Compound & Space group & Functional & Theoretical band gap [eV] \\
\hline
Al1 Hf1 In1 Ti1 & I4/mmm, No. 139 & hybrid DFT (HSE06) & 0.00 \\
WRu2Zn & Fm-3m & hybrid DFT (HSE06) & 0.00 \\
Ni6Zn2C & Fm-3m & hybrid DFT (HSE06) & 0.00 \\
As1 Mg2 Sb1 Se6 & R3, No. 146 & CAM-B3LYP & 4.85 \\